Rh$_2$BaSi$_2$ (Fddd, orthorhombic) by DFT (r2SCAN) → Bader partial charge averaged over Ba sites 1.32 e, Bader partial charge averaged over Rh sites -1.20 e, Bader partial charge averaged over Si sites 0.54 e
Ag$_5$GdRa$_2$S$_6$ (C2/m, monoclinic) by DFT (r2SCAN) → Bader partial charge averaged over Ag sites 0.33 e, Bader partial charge averaged over Ra sites 1.52 e, Bader partial charge averaged over Gd sites 1.94 e, Bader partial charge averaged over S sites -1.11 e
BaIn2Ge2 (I4/mmm) by DFT (r2SCAN) → Bader partial charge averaged over Ba sites 1.31 e, Bader partial charge averaged over In sites 0.03 e, Bader partial charge averaged over Ge sites -0.68 e
Cu$_8$Ge$_3$ (C2/m, monoclinic) by DFT (r2SCAN) → Bader partial charge averaged over Cu sites 0.04 e, Bader partial charge averaged over Ge sites -0.10 e
Bi$_3$Sr$_5$Ba$_2$O$_2$ (I4/mmm, tetragonal) by r²SCAN+rVV10 → Bader partial charge averaged over Ba sites 1.16 e, Bader partial charge averaged over Sr sites 1.37 e, Bader partial charge averaged over Bi sites -2.03 e, Bader partial charge averaged over O sites -1.55 e
Ru$_3$Lu$_2$Si$_5$ (P4/mnc, tetragonal) by DFT (r2SCAN) → Bader partial charge averaged over Lu sites 1.65 e, Bader partial charge averaged over Ru sites -1.07 e, Bader partial charge averaged over Si sites -0.02 e
CsTl2Br4 (Cmcm) by r²SCAN+rVV10 → Bader partial charge averaged over Cs sites 0.85 e, Bader partial charge averaged over Tl sites 0.76 e, Bader partial charge averaged over Br sites -0.59 e
GaPt$_5$P (P4/mmm, tetragonal) by DFT (r2SCAN) → Bader partial charge averaged over Pt sites -0.27 e, Bader partial charge averaged over Ga sites 1.03 e, Bader partial charge averaged over P sites 0.32 e
Y2Fe12As7 (P-6) by DFT (r2SCAN) → Bader partial charge averaged over Y sites 1.67 e, Bader partial charge averaged over Fe sites 0.40 e, Bader partial charge averaged over As sites -1.16 e
CoCu$_3$Sr$_2$Ba$_2$O$_{12}$ (Pm, monoclinic) by DFT (r2SCAN) → Bader partial charge averaged over Ba sites 1.59 e, Bader partial charge averaged over Sr sites 1.64 e, Bader partial charge averaged over Cu sites 1.39 e, Bader partial charge averaged over Co sites 1.76 e, Bader partial charge averaged over O sites -1.03 e
Al$_{27}$Ni$_4$Fe$_2$ (P1, triclinic) by DFT (r2SCAN) → Bader partial charge averaged over Fe sites -5.35 e, Bader partial charge averaged over Ni sites -4.34 e, Bader partial charge averaged over Al sites 1.04 e
C$_{13}$H$_{14}$CuN$_4$O$_2$S (P$\bar{1}$, triclinic) by r²SCAN+rVV10 → Bader partial charge averaged over Cu sites 0.97 e, Bader partial charge averaged over C sites 0.31 e, Bader partial charge averaged over O sites -1.21 e, Bader partial charge averaged over N sites -1.06 e, Bader partial charge averaged over H sites 0.13 e, Bader partial charge averaged over S sites -0.28 e